DFT results

Q: What does DFT-PBEsol give for orthorhombic BaFePtP2 (F222) (-4.5% strain along [110], no Poisson relaxation)?
A: The mean NN distance is 2.482 angstrom, the shortest center-to-vertex distance in the Ba coordination polyhedron is 3.212 angstrom and the longest Ba–neighbour distance in the first coordination sphere is 4.329 angstrom.

Q: What does SevenNet-l3i5 (machine-learned potential) give for cubic Sc4NO3 (Pm-3m)?
A: The formation energy is -2.70 eV per atom.

Q: What does PET-OMat-S (machine-learned potential) give for tetragonal Sr5CaMg4 (P4/mmm)?
A: The incompressibility is 16 GPa.

Task: estimate the DFT-PBEsol result for tetragonal K2ZnSnSe4 (I-42m).
Answer: total (electronic + ionic) dielectric constant 10.2

Task: estimate the BEEF-vdW result for hexagonal In2Se (P6_3/mmc) (at 4 gigapascals).
Answer: D(E) averaged from about 0.2 eV below to about 0.2 eV above EF 0.386 states/eV per atom

Q: What does hybrid DFT (HSE06) give for tetragonal Fe2PtAl3 (P4/mmm)?
A: The D(E) averaged from about 0.2 eV below to about 0.2 eV above EF is 0.237 states/eV per atom, the degree of spin polarisation around EF is 5.98 % and the maximum local spin moment is 0.060 Bohr magnetons.

Task: estimate the optB88-vdW result for monoclinic W3MoSe4Te4 (Cm).
Answer: hole effective mass (harmonic mean over directions) 1.133 m₀

Q: What does DFT (r2SCAN) give for MnNi6Ga (P-6m2)?
A: The mean atomic volume is 11.2 Å^3/atom.

Task: estimate the GFN1-xTB (tight binding) result for orthorhombic Al2GaPAs2 (Imm2).
Answer: minimum optical phonon frequency ω_min at the Γ point (imaginary modes negative) 68.16 1/cm

Task: estimate the DFT-PBEsol result for iodide of Millon's base (Hg2NI) (in the Hg2NBr lattice).
Answer: electron effective mass 0.24 m₀

Q: What does PET-OMat-S (machine-learned potential) give for monoclinic Mg2ZrGeN4 (P2/m) (remark: without LO-TO splitting)?
A: The highest phonon wavenumber at q = 0 (without LO–TO splitting) is 674 1/cm.

Task: estimate the rev-vdW-DF2 result for VPtSe3Te (Cm) (+2% biaxial strain in the (100) plane).
Answer: calculated bandgap 0.00 eV